r2SCAN+SOC predicts that Zn substituting for Al (next to 6 Al and 8 Ru) in Ru3PtAl4 (space group Pmmm) (1 in 16) has an average DOS within approximately ±0.4 eV of the Fermi level of 0.536 states/eV per atom.

MGGAC predicts that trigonal Ru$_{3}$Rh$_{2}$Co$_{7}$ (space group P3m1) has an average DOS within approximately ±0.4 eV of the Fermi level of 0.966 states/eV per atom, a spin polarization around the Fermi energy of -28.39 % and a largest local magnetic moment (spin contribution) of 2.043 Bohr magnetons.